First-principles data

According to rev-vdW-DF2, SiI$_{2}$OC(CH$_{3}$)(CHC(CH$_{3}$)(O)) adsorbed on Ni/Si-terminated NiSi(111) (remark: some starts fell apart, so it may be short-lived) has an internal O-Si bond length of the adsorbate of 1.64 Å and a largest Si-I bond length inside the adsorbate of 2.50 Å.

According to ωB97M-V//r2SCAN+rVV10, the reaction Hf-O-H* + InMe3 → Hf-O-InMe2* + CH4 (next cycle's ligand exchange; following O-H* + HfCl4 → O-HfCl3* + HCl and then O-HfCl3* + H2O → O-HfCl2(OH)* + HCl and then O-HfCl2(OH)* + H2O → O-HfCl(OH)2* + HCl and then O-HfCl(OH)2* + H2O → O-Hf(OH)3* + HCl; the grafted Hf is bonded to one O and one OH of the surface) on α-cristobalite SiO$_{2}$(101) with 4.9 single Si-OH groups per nm² (1.63 nm² surface cell) (remark: not checked against measurements) has an adsorption energy before reaction (negative if bound) of -0.94 eV, a net reaction energy including product desorption, from separated reactants to separated products of -1.42 eV, an energy of the separated products relative to the separated reactants, at the best site found of -1.56 eV, an energy of reaction from isolated reactants to adsorbed products, before any product desorbs of -1.56 eV and an energy required to desorb the gaseous product of 0.14 eV.

According to r2SCAN meta-GGA, a pair made of substitutional Cl on the O site and substitutional C on the O site (Cl$_{\mathrm{O}}$–C$_{\mathrm{O}}$) in α-aluminum(III) oxide (charge +1, atom: Al with 3 O at 1.74 to 1.80 Å, 1 C at 2.03 Å and 1 Cl at 2.16 Å, 2.0 Å from the defect) has an Al Bader charge q (ground state) of 2.46 e and a shift in the QTAIM atomic charge of Al from its value in the defect-free crystal of -0.05 e.

According to CCSD(T)//ωB97X-D3(BJ), the gas-phase dissociative ionization e⁻ + n-C5H12 → nBu + CH3⁺ + 2 e⁻ (parent molecule: pentane) has a reaction threshold energy from thermochemistry at 0 K of 13.57 eV.

At the r2SCAN+rVV10//rev-vdW-DF2 level, TaI$_{2}$* dissociation to TaI* + I* over ε-TaN(10-11) with N termination (remark: this method puts whole depositions too far uphill) shows a ΔE$_{rxn}$ (species adsorbed separately) of -0.23 eV.

At the scalar-relativistic r2SCAN level, an isolated system of one neutral sulfur atom and one neutral ruthenium atom (lowest of the calculated electronic states) shows an E$_{HOMO}$ at R = 0.25 Å of -5.65 eV, an E$_{HOMO}$ at R = 0.3 Å of -5.83 eV, an E$_{HOMO}$ at R = 0.35 Å of -5.30 eV, an E$_{HOMO}$ at R = 0.4 Å of -5.25 eV, an E$_{HOMO}$ at R = 0.45 Å of -5.06 eV and an E$_{HOMO}$ at R = 0.5 Å of -4.79 eV.

At the r2SCAN-D4//ωB97X-D3(BJ) level, dissociative electron attachment to gas-phase AsO$_{2}$I yielding O⁻ and AsOI (remark: not checked against measurements) shows a reaction threshold energy from thermochemistry at 0 K of 1.63 eV.

According to PBE0-D3(BJ)//ωB97X-D3(BJ), the Cl-loss channel forming BCl⁻ in DEA to gaseous BCl$_{2}$ (remark: not checked against measurements) has a reaction threshold energy from thermochemistry at 0 K of 3.65 eV.

At the r2SCAN on r2SCAN+rVV10 geometries level, a surface Ru atom (bonded to H, O and 9 Ru; 1.1 Å below the adsorbate-free surface's top heavy atom; one of 2 alike) beside reacted HI (split into I (on Ru) and H (on Ru)) on Ru(0001) surface with a 1/4 ML p(2×2) oxygen adlayer in hcp hollow sites (at a coverage of 0.99/nm²) (remark: other products may be lower) shows a ground-state QTAIM charge of Ru of 0.27 e and a Bader charge on Ru in the core-hole state, including the charge of the hole of -0.05 e.

According to r2SCAN+rVV10, rock salt GaN with Mg on 16.7% of the cation sites and Nb on 8.33% of the cation sites (stress-free, one quasi-random Ga36Mg8Nb4N48 cell) has a cell volume per cation of 19.31 Å³.

At the RPBE level, an Al adatom on Al(100) (remark: the same calculation in r2SCAN+rVV10 missed its lab check on barriers) shows a minimum activation energy for surface diffusion by hopping of 0.574 eV and an exchange-mechanism migration barrier of the adatom at the surface of 0.115 eV.

According to r2SCAN-D4//ωB97X-D3(BJ), the gas-phase dissociative ionization e⁻ + InMe(OtBu) → InMe + OtBu⁺ (rearranged) + 2 e⁻ (remark: not checked against measurements) has a reaction threshold energy from thermochemistry at 0 K of 7.95 eV.

At the optB88-vdW//rev-vdW-DF2 level, HfHCl* → HfCl* + H* on Hf/N-terminated HfN(100) (remark: this method puts whole depositions too far uphill; the program warned about an electronic state) shows a ΔE$_{rxn}$ (species adsorbed separately) of 0.97 eV.

According to r2SCAN on r2SCAN+rVV10 geometries, the reaction Si-CH3 + NH3 → Si-NH2 + CH4 of one molecule with one Si-CH3 bond in hydrogenated amorphous silicon carbonitride (SiCN:H) with 39% H (modelled as Si36N22C28H54) (mean over 3 typical bonds) (remark: barely checked against measurements; the glass is a bond-switching model; probably about 0.2 eV too low, to judge by coupled cluster on molecules; at some sites it includes the molecule's move from another atom, where it may react more easily) has a reaction barrier measured from the molecule's most stable state beside the bond of 1.34 eV.

At the HSE06 hybrid DFT level, vacancy-compensated Be-doped wurtzite GaN (Be on 6.25% of cation sites, vacancies on 2.08% of N sites) (single-domain, fully relaxed Ga$_{45}$Be$_{3}$N$_{47}$ supercell, one special quasi-random structure) (remark: not checked against measurements) shows a stiffness matrix element C11 of 348 GPa, a stiffness matrix element C12 of 127 GPa, a stiffness matrix element C13 of 93 GPa, a stiffness matrix element C33 of 382 GPa and a stiffness matrix element C44 of 94 GPa.

According to r2SCAN on r2SCAN+rVV10 geometries, the reaction Al-O + H2O → Al-OH + H-O of one molecule with one Al-O bond in HfAl$_{2}$O$_{5}$ in non-crystalline form (for cleavage of one typical Al–O bond of length 1.75 Å, Al center bound to 4 O, departing O bound to 1 Al and 2 Hf, angles at O of 96° and 126° to the bond) (remark: barely checked against measurements; a learned potential made the glass; other bonds change too; probably about 0.2 eV too low, to judge by coupled cluster on molecules; the search is unsure in glasses with a metal; the attacked bond doesn't fully break; includes a lasting rearrangement of the glass) has a TS energy (relative to the isolated molecule and bare glass) of 1.64 eV.

According to ωB97M-V/SMD//B3LYP-D4, the fifth transition state in the aqueous cleavage of the Si-N bond of SiH2(NH2)-NHSiH3 (a cluster model of hydrogen-rich nitride or polysilazane) by water (helped by H3PO4) (3 further explicit waters, etchant at 1 mol/L, associative path; at this point: Si-O breaks) has a Wiberg bond order (WBO) of the silicon–nitrogen bond to the leaving group of 0.46, an intrinsic atomic orbital partial charge on the central silicon atom of 1.25 e and an IAO atomic charge on the departing N atom of -0.93 e.

According to HSE06 (relaxed in HSE06), substitutional N on the O site in amorphous In-Ga-O (In:Ga = 1:1) (n-type limit (E$_{F}$ at the CBM), chemical potentials set by ½N$_{2}$ and ½O$_{2}$, original first shell of the O site: Ga at 1.83 Å, In at 2.09 and 2.10 Å) (remark: a learned potential made the glass; not checked against measurements, and a related check on crystals missed; one site in one model) has a charged-state formation energy (q = 0) of 4.64 eV and a charged-state formation energy (q = -1) of 4.20 eV.

According to optB88-vdW//PBE0-D3(BJ), the gas-phase reaction Al(CH3CH(CH2)CH3)2I → Al(CH3CH(CH2)CH3)(CH3)I + CH3CHCH2 (remark: not checked against measurements) has a 298 K enthalpy of reaction of 74.1 kJ mol⁻¹.

At the r2SCAN on HSE06 geometries level, a pair made of a F interstitial defect and a Ge vacancy (F$_{\mathrm{i}}$–V$_{\mathrm{Ge}}$) in zinc-blende SiGe (an ordered alloy, charge -1, spin 1, about Cs symmetry, nucleus: Ge with 3 Si at 2.39 to 2.42 Å, with the most spin, mean of 3 alike) shows a spin density integrated over the atom's Voronoi cell of 0.305 electrons.

At the r2SCAN+rVV10 level, COS adsorbed on TiN(111), with a full layer of NH in the places of the next N (coverage 1.08 per nm², intact) (remark: an idealized termination; at best metastable, as a reacted form is lower in r2SCAN+rVV10) shows a surface deformation energy of 0.00 eV, an adsorbate distortion energy of 0.00 eV, an interaction energy of the deformed adsorbate and surface of -0.23 eV, a nonlocal correlation contribution to the adsorption energy (dispersion) of -0.17 eV, a ZPE change on adsorption of 0.01 eV and a highest harmonic vibrational frequency of the adsorbate of 2095 cm^-1.

At the r2SCAN+rVV10 level, B3-type GaN with B at 16.7% cation-site occupancy (fully relaxed, single Ga$_{40}$B$_{8}$N$_{48}$ SQS) shows a cell volume per cation of 20.50 Å³.

At the LAK on r2SCAN geometries level, a Zn atom (bonded to 4 O at 1.96 to 2.10 Å) in amorphous phase of InGaZnO$_{4}$ (270 K/ps quench) (quenched structure 8, no defects) (remark: such values missed their lab check; a learned potential made the glass) shows a ⁶⁷Zn quadrupolar coupling constant C_Q of -22.4 MHz.

According to RPBE, interfacial H in the Cu(111)/N-TaN(0001) coincidence interface (N-terminated TaN, WC structure type) (one solute per 0.66 nm² of interface, lattice-matched at 4:3 surface cells with a 30° twist, mismatch strain of -0.6% and -0.6% taken up by TaN) (remark: the same calculation in r2SCAN missed its lab check; an idealized interface, with no sites tried inside the TaN; the fracture surfaces are metastable) has a Δ(2γ_int) per solute atom in the Rice-Wang model, solute on the TaN fracture surface (negative = embrittling) of -1.55 eV.

According to ωB97X-D3(BJ), gaseous MgCp (name: (cyclopentadienyl)magnesium) has a q$_{Hirshfeld}$(Mg) of 0.30 e, a Cp ligand charge (Hirshfeld) of -0.30 e, an integrated spin density on the Mg atom (Hirshfeld partitioning) of 0.90 and an integrated spin density on the cyclopentadienyl moiety (Hirshfeld partitioning) of 0.09.

According to ωB97X-D3(BJ), the transition state of the gas-phase ligand exchange Rh(CH2CHCH2)3 + SiH3N(CH3)2 → Rh(CH2CHCH2)2(N(CH3)2) + SiH3CH2CHCH2 (singlet path, step 2 of 2) has a Si-C bond distance (bond that forms during the reaction) of 1.89 Å and a silicon-carbon bond order from Mayer analysis for the bond that the reaction forms of 1.00.

At the transition-state theory on optB88-vdW//r2SCAN+rVV10 level, (cyclopentadienyl)tris(dimethylamido)hafnium adsorbed on a full inhibitor layer of trimethoxy(phenyl)silane (bound by SiPh(OMe)3 → SiC9H13O3* + ½ H2; 1.3 per nm²) on clean W(110) (in-plane cell area 1.48 nm², pressure of the gas 10 Pa) (remark: not checked against measurements; with estimated vibrations) shows a log10 θ$_{mol}$,eq (fractional, non-reactive) at 250 °C of -2.5.

According to LDA on PBEsol geometries, structurally amorphous Ti$_{54}$Si$_{36}$N$_{10}$ (liquid-quenched) (remark: a learned potential made the glass) has a N(E$_{F}$) of 0.67 states/(eV atom).

At the r2SCAN meta-GGA level, the (111) surface of L1_2 Al$_{3}$Lu with one F adatom per cell (slab supercell with a 120 Å² surface area per side) shows an average interfacial Al-F bond length (added atoms to substrate) of 1.81 Å and an average interfacial Lu-F bond length (added atoms to substrate) of 2.20 Å.

At the r2SCAN+rVV10 level, the reaction N-GaMe2* + NH2 → N-GaMe(CH2)* + NH3 (hydrogen abstraction by a radical; following N-H* + GaMe3 → N-GaMe2* + CH4; the grafted Ga is bonded to one N and one NH2 of the surface) on (10-10) surface of GaN with one NH$_{2}$ group on each outermost gallium atom and one hydrogen atom on each outermost nitrogen atom (0.99 nm² supercell) (remark: charges from the smooth valence density) shows a Bader partial charge q of the C reaction center in the transition state of -0.48 e, a Bader partial charge q of the H reaction center in the transition state of 0.21 e and a Bader partial charge q of the N reaction center in the transition state of -1.00 e.

According to B2GP-PLYP-D3(BJ)//ωB97X-D3(BJ), electron-impact ion-pair formation from gas-phase In(NCO)$_{2}$ yielding In(NCO)⁺ and NCO⁻ (remark: not checked against measurements) has a reaction threshold energy from thermochemistry at 0 K of 7.57 eV.

At the HISS + transition-state theory with a kT/h prefactor level, O-vacancy defect near the interface of an amorphous HfO$_{2}$ film on amorphous In$_{2}$O$_{3}$ (6.5 Å into the amorphous In2O3 from interface 1, total charge +1, reaction: H in the O vacancy → the vacancy + H on a nearby anion) (remark: one path at one site in one model; not checked against measurements) shows a base-10 logarithm of the zero-point-corrected forward rate in s⁻¹ at 125 °C of -13.8, a base-10 logarithm of the zero-point-corrected forward rate in s⁻¹ at 400 °C of -2.6, a base-10 logarithm of the reverse rate constant (s⁻¹) including zero-point energy at 125 °C of -1.3 and a base-10 logarithm of the reverse rate constant (s⁻¹) including zero-point energy at 400 °C of 4.7.